We ran r²SCAN on an O atom (bonded to 2 Ga and 1 Zn; 2.79 Å from the defect) at interstitial H (charge +1; as a hydroxyl; nearest metals Ga at 2.5 Å, Ga at 2.5 Å, Ga at 2.8 Å, Zn at 3.1 Å and Zn at 3.3 Å) in amorphous Ga-Zn oxide (Ga:Zn = 5:1) (remark: not checked against measurements; a learned potential made the glass; without the cell's charged background, about 0.2 eV higher per unit of positive charge; with the core hole its sign may differ) and found that its O 1s binding energy shift without final-state effects, relative to the O average in the defect-free film is 0.25 eV and its O 1s BE shift (initial state only, same atom, defective minus pristine) is 0.24 eV.

When an O atom (bonded to 2 In and 1 Ga; 2.74 Å from the defect) at an O vacancy (charge +2; the missing O was bonded to 2 In and 2 Ga; nearest metals Ga at 2.2 Å, In at 2.4 Å, In at 2.5 Å, Ga at 3.0 Å and Ga at 3.3 Å) in amorphous mixed oxide of indium, gallium and zinc in the atomic proportions 2:3:1 is calculated with r²SCAN (remark: not checked against measurements; a learned potential made the glass; without the cell's charged background, about 0.2 eV higher per unit of positive charge; with the core hole its sign may differ), the O 1s binding energy shift without final-state effects, relative to the O average in the defect-free film is -0.20 eV and the O 1s BE shift (initial state only, same atom, defective minus pristine) is 0.18 eV.

When an O atom (bonded to 2 In and 1 Ga; 2.57 Å from the defect) at interstitial H (charge -1; as H on metal; nearest metals Ga at 1.6 Å, In at 2.3 Å, Ga at 3.0 Å, In at 3.1 Å and Ga at 3.2 Å) in amorphous In-Ga oxide (In:Ga = 1:5) is calculated with r²SCAN (remark: not checked against measurements; a learned potential made the glass; usually not the lowest form at this charge; without the cell's charged background, about 0.2 eV higher per unit of positive charge; with the core hole its sign may differ), the O 1s binding energy shift without final-state effects, relative to the O average in the defect-free film is -0.08 eV and the O 1s BE shift (initial state only, same atom, defective minus pristine) is -0.08 eV.

We ran r²SCAN on an O atom (of a hydroxyl; neighbours Ga at 2.00 Å (which has 5 O), Zn at 2.04 Å (4 O), In at 2.35 Å (6 O); H at 0.974 Å; 0.97 Å from the defect) at interstitial H (charge +1; as a hydroxyl; nearest metals Ga at 2.4 Å, In at 2.5 Å, Zn at 2.6 Å, Zn at 2.7 Å and In at 3.2 Å) in amorphous mixed oxide of indium, gallium and zinc in the atomic proportions 2:1:3 (remark: not checked against measurements; a learned potential made the glass; includes a lasting rearrangement of the glass; without the cell's charged background, about 0.2 eV higher per unit of positive charge; with the core hole its sign may differ) and found that its O 1s binding energy shift without final-state effects, relative to the O average in the defect-free film is 0.87 eV and its O 1s BE shift (initial state only, same atom, defective minus pristine) is 1.06 eV.